Calculated properties

- CaCdSi (P63/mmc): LDA formation energy -0.36 eV/atom
- orthorhombic HgSe$_{4}$TeZn$_{4}$ (Imm2, orthorhombic): HSE06 volume 25.5 Å³/atom